First-principles data

1. amorphous SiO2 with 4.1 OH per nm², band of the bend of OH bonded to Si (mixed with the motion of the slab's own bonds; one mode per cell) at the reacting site after the step O-H* + (O)2HfCl2* → (O)3HfCl* + HCl (earlier: HfCl4 binds at O-H and loses Cl as HCl, then the grafted group loses Cl as HCl to another O-H), 1.5 nm² cell: rev-vdW-DF2 (remark: not checked against measurements; one small patch, and a learned potential made the glass; the product may have lower forms; less sure, as it couples to atoms that were held) infrared intensity (per cell, field normal to the surface) 40 km/mol
2. an extra Pt atom in amorphous HfO2, charge -1, Fermi level at mid-gap, mean over cells' lowest sites: r2SCAN+rVV10 on r2SCAN geometries (remark: not checked against measurements; a learned potential made the glass; the glass settled further in some cells) solution energy (against bulk Pt) 3.40 eV, solution energy (against a free Pt atom) -2.71 eV
3. bare (110)-oriented niobium surface, ordered monolayer of the phosphonic acid C6H7O3P (R-PO(OH)2 → RPO3H* + ½ H2, R = phenyl), molecular coverage 3.72 nm⁻², 2 per periodic cell: optB88-vdW on rev-vdW-DF2 geometries (remark: not checked against measurements; noisy by about 0.05 eV) work function of the uncoated surface 4.70 eV
4. amorphous Ga-Zn oxide (Ga:Zn = 1:1), O atom (bonded to 1 Ga and 2 Zn; 1.85 Å from the defect) at interstitial H (charge +1; as a hydroxyl; nearest metals Ga at 2.4 Å, Ga at 2.4 Å, Zn at 2.5 Å, Zn at 2.6 Å and Zn at 2.9 Å): HSE06 on r2SCAN geometries (remark: such values missed their lab check; a learned potential made the glass; the sign means little, as η is near 1) quadrupole coupling C_Q of ¹⁷O -4.52 MHz
5. elementary step CH3CH2I* ⟶ C2H5* + I* on a Ru(0001) surface precovered with 4-isopropyltoluene at 0.6 nm⁻², 1.59 nm² cell, cymene: p-cymene: optB88-vdW//rev-vdW-DF2 (remark: the same calculation in rev-vdW-DF2 missed its lab check on clean surfaces' barriers; the clean surface's cell may differ in width) energy of the transition state less that on the clean surface, both relative to the gas 0.38 eV
6. amorphous In-Zn oxide (In:Zn = 1:3), O atom (of a hydroxyl; neighbours Zn at 1.94 Å (which has 4 O), In at 2.07 Å (6 O); H at 1.001 Å; 1.0 Å from the defect) at interstitial H (charge +1; as a hydroxyl; nearest metals Zn at 2.4 Å, Zn at 2.5 Å, In at 2.6 Å, In at 2.9 Å and Zn at 2.9 Å): LAK on r2SCAN geometries (remark: such values missed their lab check; a learned potential made the glass; includes a lasting rearrangement of the glass) quadrupole coupling C_Q of ¹⁷O -5.21 MHz, field-gradient asymmetry η 0.69
7. amorphous GaZnO_x (Ga/Zn = 5/1), O atom (bonded to 3 Ga at 1.85 to 1.95 Å), defect-free, melt-quenched sample 5: HSE06 on r2SCAN geometries (remark: such values missed their lab check; a learned potential made the glass) quadrupole coupling C_Q of ¹⁷O 6.73 MHz
8. MgSe8Zn7 [No. 216], substitutional antimony impurity at the magnesium site, chemically ordered alloy: HSE06 hybrid DFT (remark: a charge may not be stable) highest stable charge 3 e
9. Al2O3 (amorphous, bare surface), C atom (in C2H5O; bonded to 2 H, O and C) of reacted EtOH (split into C2H5O (on Al) and H (on O)), adsorbed at an areal density of 0.90/nm²: r2SCAN+rVV10 (remark: one small patch, and a learned potential made the glass; other products may be lower) shortest bond length C-H 1.09 Å, longest bond length C-H 1.10 Å, bond length C-O 1.43 Å, bond length C-C 1.51 Å, height above the adsorbate-free surface's top heavy atom 2.0 Å
10. amorphous In-Ga oxide (In:Ga = 1:1), In atom (bonded to 5 O at 2.05 to 2.56 Å), defect-free, quenched sample 5: r2SCAN meta-GGA (remark: such values missed their lab check, which had only other elements; a learned potential made the glass) quadrupole coupling C_Q of ¹¹⁵In -200 MHz, field-gradient asymmetry η 0.82
11. A-type lanthanum oxide, substitutional nitrogen impurity at the oxygen site adjacent to a substitutional nitrogen impurity at the oxygen site, charge +1, spin 1/2, on the O site with 6 La at a mean 2.73 Å and the O site with 4 La at a mean 2.39 Å, about Cs symmetry, nucleus: La with 6 O at 2.35 to 2.78 Å and 1 N at 2.65 Å, 2.65 Å from the atom with the most spin: PBEsol on HSE06 geometries (remark: this charge is never the stable one) net spin on the atom (in its Voronoi cell) 0.025 electrons
12. gallium nitride (GaN), substitutional lithium impurity at the gallium site adjacent to a substitutional scandium impurity at the gallium site, charge 0, spin 1, about Cs symmetry, nucleus: Ga with 4 N at 1.93 to 1.95 Å, 1.95 Å from the atom with the most spin, mean of 2 alike: r2SCAN on HSE06 geometries (remark: the isotropic part lacks core polarization; in a test radical the isotropic part was over 25% off the all-electron value) isotropic ⁶⁹Ga hyperfine coupling a -50.7 MHz, axial ⁶⁹Ga hyperfine coupling b (A∥ = a + 2b) 0.81 MHz
13. interstitial hydrogen in amorphous indium tin zinc oxide (In:Sn:Zn = 4:1:1), realization no. 3 of the 150-atom cell, electron chemical potential at the CBM, atomic reference ½H2: HSE06 (relaxed in HSE06) (remark: a learned potential made the glass; not checked against measurements) formation energy at the most stable site (charge +1) -1.68 eV, formation energy at the most stable site (charge -1, counting only the hydride at -1) 1.03 eV
14. amorphous multicomponent oxide with In, Ga and Zn cations in a mole ratio of 5:1:3, In atom (bonded to 5 O; 2.36 Å from the defect) at an O vacancy (charge +2; the missing O was bonded to 2 In and 2 Zn; nearest metals Zn at 1.8 Å, Zn at 2.0 Å, In at 2.4 Å, In at 2.4 Å and Ga at 3.1 Å): HSE06 on r2SCAN geometries (remark: such values missed their lab check, which had only other elements; a learned potential made the glass; includes a lasting rearrangement of the glass) quadrupole coupling C_Q of ¹¹⁵In 274 MHz
15. baddeleyite-type hafnium oxide, substitutional carbon impurity at the oxygen site adjacent to a substitutional titanium impurity at the hafnium site, charge -1, spin 1/2, on the O site with 4 Hf at a mean 2.20 Å, about C1 symmetry, nucleus: Hf with 6 O at 2.03 to 2.26 Å and 1 C at 2.34 Å, 2.34 Å from the atom with the most spin: HSE06 hybrid DFT (remark: hardly checked against measurements for such a metal; this charge is never the stable one; the isotropic part lacks core polarization) isotropic ¹⁷⁷Hf hyperfine coupling a 103 MHz, axial ¹⁷⁷Hf hyperfine coupling b (A∥ = a + 2b) 13.7 MHz
16. 4H-silicon carbide [No. 186], silicon on the carbon site adjacent to a hydrogen interstitial defect, k-type C site, M = 1 μB (q = 0), M = 0 μB (q = -1), metastable structure at q = 0: HISS (remark: one charge is never the lowest (negative U)) mass-weighted displacement ΔQ between the charge states (0/-1) 0.84 amu^½ Å, largest displacement of an atom between the charge states (0/-1) 0.10 Å